Simulation summary

Compound & Case & Method & Remark & Result \\
\hline
bare Ru(0001) & RuO4 adsorbed on a full inhibitor layer of butylphosphonic acid (bound by BuPO3H2 → PC4H10O3* + ½ H2; 5.7 per nm²), 1.57 nm² cell, gas at 10 Pa & transition-state theory on optB88-vdW//r2SCAN+rVV10 & not checked against measurements; each molecule is taken to wait as the bound ion; the adsorbed precursor is ionized, so this holds only at about one per cell; the reference layer relaxed to a lower form; with estimated vibrations & log10 of the equilibrium site occupancy (fraction of sites) by the intact molecule at 250 °C, neglecting reactions -1.0 \\
amorphous SiO$_2$ with 4.1 OH/nm² & bis(ethylcyclopentadienyl)ruthenium adsorbed on a full inhibitor layer of HCOOH (bound by HCOOH + OH* → CHO2* + H2O; 4.1 per nm²), 1.45 nm² supercell, gas pressure 10 Pa & transition-state theory on ωB97M-V//r2SCAN+rVV10 & not checked against measurements; one patch of a glass that a learned potential made; the slab has a lower form; with estimated vibrations & log10 of the equilibrium site occupancy (fraction of sites) by the intact molecule at 250 °C, neglecting reactions -6.1 \\
amorphous Al$_2$O$_3$ with 7.2 OH/nm² & (1,3-cyclohexadiene)(p-cymene)ruthenium adsorbed, 1.11 nm² supercell, gas pressure 10 Pa & transition-state theory on ωB97M-V//r2SCAN+rVV10 & not checked against measurements; includes a surface proton's move; one patch of a glass that a learned potential made; the slab has a lower form & log10 of the equilibrium site occupancy (fraction of sites) by the intact molecule at 250 °C, neglecting reactions -2.0 \\
bare W(110) slab & HfCl4 adsorbed on a full inhibitor layer of C6H6 (bound by C6H6 → C6H5* + ½ H2; 2.7 per nm²), less one molecule per cell,, 1.48 nm² supercell, gas pressure 10 Pa & transition-state theory on r2SCAN+rVV10 & not checked against measurements; with estimated vibrations & log10 of the equilibrium site occupancy (fraction of sites) by the intact molecule at 250 °C, neglecting reactions 0.0 \\
amorphous TiO$_2$ with 4.1 OH/nm² & bis(ethylcyclopentadienyl)ruthenium adsorbed on a full inhibitor layer of butanethiol (bound by BuSH + OH* → C4H9S* + H2O; 2.7 per nm²), less one molecule per cell,, 1.46 nm² supercell, gas pressure 10 Pa & transition-state theory on optB88-vdW//r2SCAN+rVV10 & not checked against measurements; one patch of a glass that a learned potential made; with estimated vibrations & log10 of the equilibrium site occupancy (fraction of sites) by the intact molecule at 250 °C, neglecting reactions -4.7 \\
amorphous HfO$_2$ with 6.7 OH/nm² & (cyclopentadienyl)tris(dimethylamido)hafnium adsorbed on a full inhibitor layer of hexanethiol (bound by HexSH + OH* → C6H13S* + H2O; 4.2 per nm²), less one molecule per cell,, 1.19 nm² supercell, gas pressure 10 Pa & transition-state theory on optB88-vdW//r2SCAN+rVV10 & not checked against measurements; one patch of a glass that a learned potential made; the reference layer relaxed to a lower form; with estimated vibrations & log10 of the equilibrium site occupancy (fraction of sites) by the intact molecule at 250 °C, neglecting reactions -4.0 \\
a-Si$_3$N$_4$ with an areal density of 4.3 per nm² for NH$_2$ and 4.3 per nm² for NH & MoCl5 adsorbed on a full inhibitor layer of CF3COOH (bound by CF3COOH + NH2* → C2O2F3* + NH3; 3.4 per nm²), less one molecule per cell,, 1.16 nm² supercell, gas pressure 10 Pa & transition-state theory on r2SCAN+rVV10 & not checked against measurements; one patch of a glass that a learned potential made; the slab has a lower form; with estimated vibrations & log10 of the equilibrium site occupancy (fraction of sites) by the intact molecule at 400 °C, neglecting reactions -5.7 \\
TiN (100), bare & MoOF4 adsorbed on a full inhibitor layer of acetylacetone (enol) (bound by Hacac → C5H7O2* + ½ H2; 3.4 per nm²), less one molecule per cell,, 1.78 nm² supercell, gas pressure 10 Pa & transition-state theory on rev-vdW-DF2//r2SCAN+rVV10 & not checked against measurements; its electronic state is in doubt; with estimated vibrations & log10 of the equilibrium site occupancy (fraction of sites) by the intact molecule at 400 °C, neglecting reactions 0.0 \\
hydroxylated ZrO$_2$($\bar{1}$11) in the monoclinic phase, with 4.5 bridging OH/nm² & tetrakis(dimethylamido)hafnium adsorbed on a full inhibitor layer of butanethiol (bound by BuSH + OH* → C4H9S* + H2O; 3.0 per nm²), less one molecule per cell,, 1.33 nm² supercell, gas pressure 10 Pa & transition-state theory on r2SCAN+rVV10 & not checked against measurements; with estimated vibrations & log10 of the equilibrium site occupancy (fraction of sites) by the intact molecule at 250 °C, neglecting reactions -7.3 \\
model Ru native oxide: disordered RuO$_2$ overlayer on Ru(0001), 3.8 OH per nm² & tetrakis(dimethylamido)hafnium adsorbed on a full inhibitor layer of aniline (bound by aniline + OH* → C6H6N* + H2O; 3.8 per nm²), less one molecule per cell,, 1.57 nm² supercell, gas pressure 10 Pa & transition-state theory on r2SCAN+rVV10 & not checked against measurements; one patch of a glass that a learned potential made; with estimated vibrations & log10 of the equilibrium site occupancy (fraction of sites) by the intact molecule at 250 °C, neglecting reactions -6.3 \\
bare Mo(110) & thiophene adsorbed, 1.12 nm² cell, gas at 10 Pa & transition-state theory on rev-vdW-DF2//r2SCAN+rVV10 & this method missed its lab check on desorption & log10 of the equilibrium site occupancy (fraction of sites) by the intact molecule at 250 °C, neglecting reactions 0.0 \\
Si0.5Ge0.5(100)-(2×1), with one Cl on each dimer atom & GeH4 adsorbed, 1.22 nm² cell, gas at 10 Pa & transition-state theory on rev-vdW-DF2//r2SCAN+rVV10 & not checked against measurements; one random arrangement of the alloy & log10 of the equilibrium site occupancy (fraction of sites) by the intact molecule at 250 °C, neglecting reactions -8.7 \\
4H-SiC(0001), with one OH on each top Si atom & MoOCl4 adsorbed, 0.98 nm² cell, gas at 10 Pa & transition-state theory on rev-vdW-DF2//r2SCAN+rVV10 & not checked against measurements; an electron probably moves on adsorption; on the hexagonally stacked one of this polytype's two terraces & log10 of the equilibrium site occupancy (fraction of sites) by the intact molecule at 250 °C, neglecting reactions -9.0 \\